At the r2SCAN+rVV10 level, hexagonal Ta3AlC2(0001) grown on cubic TiC(100) shows a separation work of 4.42 J/m2, a shortest nearest-neighbor distance across the interface of 2.23 Å and a contact potential difference Φ(Ta3AlC2) − Φ(TiC) of 0.46 eV. At the r2SCAN+rVV10 level, cubic K2SnCl6(111) grown on rhombohedral RbTmS2(0001) shows a separation work of 0.26 J/m2, a shortest nearest-neighbor distance across the interface of 3.34 Å and an interface dipole (ID) of 2.66 eV. According to r2SCAN+rVV10 with HSE06 band edges, P21/c LaTaO4(100) on Pm-3m KTaO3(110) has a valence band offset (LaTaO4 relative to KTaO3) of 1.07 eV and a conduction band offset (LaTaO4 relative to KTaO3) of 2.64 eV. At the r2SCAN+rVV10 with HSE06 band edges level, the antifluorite Ir2P(100)/B1 MgO(100) interface (remark: this method failed a lab check: a barrier's change between two metals on one substrate) shows a Schottky barrier height for electrons of 3.15 eV and a Schottky barrier height for holes of 3.54 eV. At the a dielectric-dependent hybrid + SOC level, the LaGaO3/KNb0.5Ta0.5O3 heterojunction, coherently strained to (001)-oriented K0.5Ag0.5NbO3 shows a valence band offset (LaGaO3 relative to KNb0.5Ta0.5O3) of -0.008 eV, a calculated bandgap of LaGaO3 of 5.556 eV and a calculated bandgap of KNb0.5Ta0.5O3 of 3.329 eV. At the r2SCAN+rVV10 level, hcp Er(10-10) grown on rhombohedral Ni3S2(10-11) shows a separation work of 3.27 J/m2, a shortest nearest-neighbor distance across the interface of 2.56 Å and a contact potential difference Φ(Er) − Φ(Ni3S2) of -1.14 eV. At the HSE06 + SOC level, the In0.0625Ga0.9375As0.4375Sb0.5625/In0.8125Ga0.1875As0.3125Sb0.6875 heterojunction, coherently strained to (001)-oriented GaSb (remark: a layer has next to no gap) shows a valence band offset (In0.0625Ga0.9375As0.4375Sb0.5625 relative to In0.8125Ga0.1875As0.3125Sb0.6875) of -0.146 eV. At the r2SCAN+rVV10 level, cubic InSb(110) grown on orthorhombic In4Te3(010) shows a separation work of 0.36 J/m2, a shortest nearest-neighbor distance across the interface of 3.00 Å and an interface dipole (ID) of 0.23 eV. According to DFT-HSE06, interfacial carbon impurity on silicon lattice sites, ScSi(010) on Si(001) (incorporated dose: 1.69x10^14 at/cm2) (remark: another sort of site lies lower; a lone dopant may differ; an idealized interface; the same calculation in r2SCAN failed its lab check) has an energy with respect to the main interfacial site when replacing Si in the silicon interior of 0.56 eV, an E(Si site, 3rd atomic layer of Si) − E(main interface site) of 0.45 eV, an energy change on moving the impurity from the main interface site to a substitutional site in the first silicon atomic layer of 0.00 eV, a ΔE (main interface site → interfacial interstitial site) of -0.52 eV and an energy difference ΔE (Si site in the bulk-like region of ScSi minus main interfacial site) of 1.41 eV. At the DFT-HSE06 level, tetragonal AlInAs2(112) [zincblende (110)] on top of tetragonal InGaAs2(100) [zincblende (110)], coincidence cell 4 (remark: not checked against measurements) shows a valence band offset (AlInAs2 relative to InGaAs2) of -0.26 eV and a conduction band offset (AlInAs2 relative to InGaAs2) of 0.57 eV. At the DFT-r2SCAN level, amorphous SiO2/largely crystalline HfO2 with an oxide layer of 75% Sm and 25% Zr (remark: a learned potential made the glass) shows a Vth shift of -0.406 V, an added stack thickness Δt of 2.757 Å and an excess energy per cation over the crystalline oxide of -0.102 eV. According to DFT-r2SCAN, the crystalline Nb/Al2O3 interface (remark: a learned potential made the glass; this method failed its lab check) has an effective work function (EWF) of 4.088 eV. At the DFT-r2SCAN level, the ReZn/HfO2 interface (remark: a learned potential made the glass) shows a metal work function after separation from the dielectric of 4.027 eV and an unrelaxed work of adhesion of 1.206 J/m2. According to r2SCAN+rVV10, cubic VN(100) grown on cubic Na2Se(111) (remark: this method failed a lab check: work of separation) has a separation work of 0.42 J/m2. According to r2SCAN+rVV10, monolayer HfSe2 on a TiS2 electrode has a rigid work of separation of 0.252 J/m2, an out-of-plane spacing between the 2D layer and the electrode of 3.31 Å, a work function Φ of the contact of 5.979 eV and a vacuum level shift on adding the 2D layer of -0.166 eV. At the DFT-r2SCAN level, YGe/AlGaN2(0001) shows a γ_int of 1.06 J/m2.